compound; symmetry; case; functional; remark; lowest of the three local vibrational mode energies of C (host atoms fixed) [meV]; C vibrational energy ħω (middle of three modes, frozen host lattice) [meV]; highest vibrational mode energy ħω of C (host atoms fixed) [meV]
hexagonal TaB2; P6/mmm, No. 191; C interstitial (C_i), most stable site, C next to 2 B, host B displaced off the lattice sites; r2SCAN; the real crystal is probably full of vacancies, unlike this ideal one; 59; 60; 169